First-principles data

| Formula | Symmetry | Functional | Magnetic moment [μB/atom] |
|---|---|---|---|
| CaTi2N3 | P-3m1 | r2SCAN+rVV10 | 0.00 |